First-principles data

According to r2SCAN, the oxygen vacancy after N addition in the near-interface region of Al2O3 (amorphous) on In2O3(001) (bixbyite) (distance from interface 1 into the amorphous Al2O3: 5.2 Å) (remark: one site in one model; includes a wider rearrangement of the stack; the same calculation in HSE06 missed its lab check) has a (+3/+2) charge-transition level measured from the valence-band top of bixbyite In2O3 of 1.43 eV and a (+2/0) charge-transition level measured from the valence-band top of bixbyite In2O3 of 1.66 eV.